DFT results

With r²SCAN, we obtain for Mo8Si15Sb (P4mm, No. 99) a bulk modulus of 210 GPa. With r²SCAN, we obtain for Li2BiNbO6 (R3, No. 146) a bulk modulus of 121 GPa. Calculations on Y4Si3 (I-43d, No. 220) with r2SCAN+rVV10 yield a bulk modulus of 75 GPa. With r2SCAN+rVV10, we obtain for PaO(BO3) (Pmma) a bulk modulus of 158 GPa.